When an In atom (bonded to 5 O; 3.80 Å from the defect) at an O vacancy holding one H (charge +1; as H on metal; the missing O was bonded to 2 In and 1 Ga; nearest metals Ga at 1.8 Å, In at 2.3 Å, In at 2.4 Å, Ga at 3.3 Å and In at 3.4 Å) in low-density a-InGaZnO4 model with ρ = 5.24 g·cm⁻³ is calculated with HSE06 on r2SCAN geometries (remark: such values missed their lab check, which had only other elements; a learned potential made the glass), the quadrupole coupling C_Q of ¹¹⁵In is 173 MHz.